DFT results

1. V_O + F near the interface of amorphous Al2O3 on single-layer WSe2, 1.7 Å from interface 1 on the amorphous Al2O3 side: r2SCAN+rVV10 (remark: one site in one model; not checked against measurements) binding energy (positive if bound) relative to interstitial F 4.1 Å into the amorphous Al2O3 (Fermi level at the VBM of monolayer WSe2) 3.82 eV, binding energy (positive if bound) relative to interstitial F 4.1 Å into the amorphous Al2O3 (Fermi level at mid-gap of monolayer WSe2) 2.41 eV, binding energy (positive if bound) relative to interstitial F 4.1 Å into the amorphous Al2O3 (Fermi level at the CBM of monolayer WSe2) 1.00 eV